When pyrite-type PdSe2 is calculated with HSE06+D3(BJ), the density of states within about 0.4 eV of the Fermi level is 0.418 states/eV per atom and the energy relative to the octahedral (1T) structure is 30.23 meV/atom.
When TaSi2C3 [P3m1] (at a pressure of 6 GPa) is calculated with revTPSS, the computed band gap is 0.00 eV.
We ran DFT-r2SCAN on CaLaAuGa [P42/mmc] and found that its volume is 25.7 Å³/atom.
We ran DFT-HSE06 on TiNb15 [Pm-3m] ((110) in-plane biaxial strain of +2.4%, no out-of-plane cell relaxation) and found that its density of states within about 0.4 eV of the Fermi level is 1.251 states/eV per atom, its energy relative to the unstrained cell is 22.06 meV/atom and its mean in-plane stress, positive in tension is 7.765 GPa.
When Li2NiO2 [P-3m1] (spins parallel) is calculated with SOGGA, the net moment is 0.40 μB/atom.
We ran DFT (LDA) on VNb2WSe8 [Pmm2] (remark: doubtful) and found that its net moment is 0.10 μB/atom.
We ran vdW-DF-C09 on FeAu2In [Pmmm] (+3% uniaxial strain parallel to [100]) and found that its net moment is 0.00 μB/atom.
When Li2Ga2O3Te [C2] is calculated with DFT-PBEsol, the elastic Debye temperature is 239.7 K.
We ran DFT-PBEsol on Na2SnCl6 [Fm-3m] and found that its volume is 25.7 Å³/atom.
When SrCoZnGa2 [P4/mmm] is calculated with revTPSS, the density of states within about 0.2 eV of the Fermi level is 0.699 states/eV per atom.
We ran DFT-HSE06 on CsNa2Bi [R3m] and found that its density is 3.557 g/cm³, its mean distance to the nearest neighbour is 3.327 Å, its lattice constant a is 5.510 Å, its lattice constant c is 20.66 Å and its mean distance from the Bi site to its 6 nearest neighbours is 3.236 Å.
We ran DFT-PBEsol on VW3O8 [Immm] and found that its computed band gap is 0.00 eV.
When Heusler MnCo2Sb is calculated with OFR2, the energy of formation is -0.13 eV/atom.
We ran DFT-r2SCAN on BaSr2AlO4F [I4/mcm] (-2.4% isotropic strain within the (110) plane) and found that its volume is 14.4 Å³/atom.
When Co2Pt5Pd3Si5 [R3m] is calculated with PET-OMat-S (machine-learned potential), the elastic constant C11 is 144.8 GPa, the elastic constant C12 is 131.9 GPa, the elastic constant C13 is 144.4 GPa, the elastic constant C33 is 197.2 GPa and the elastic constant C44 is 69.65 GPa.
We ran HSE06+D3(BJ) on ordered Mo0.5W0.5S1.75Te0.25 [P3m1] (remark: doubtful: it includes the strain energy of another functional's geometry) and found that its energy of formation is -0.89 eV/atom.